| crystal | space group | functional | remark | formation energy from the elements [eV/atom] |
|---|---|---|---|---|
| ordered Hf0.5Zr0.5B2 | #47 | SevenNet-l3i5 (machine-learned potential) | - | -1.00 |
| TlHIBr | #46 | DFT-PBEsol | - | -0.56 |
| Mo2BP | P63/mmc | DFT-HSE06 | - | -0.43 |
| sodium barium arsenide (Na4BaAs2) | #166 | DFT-PBEsol | - | -0.58 |
| CaAlSbO | #186 | DFT-PBEsol | - | -1.64 |
| ordered Cs0.5Rb0.5NaTiO3 | #38 | r2SCAN+D3(BJ) | doubtful: it includes the strain energy of another functional's geometry | -2.69 |
| Ca-Ni-Al compound CaNi3Al2 | #191 | LAK | - | -0.41 |
| ordered K1.5Na0.5S2O5 | #6 | MACE-MPA-0 (machine-learned potential) | doubtful: it relaxed to a cell whose proportions differ from the given one's by over 8% | -1.71 |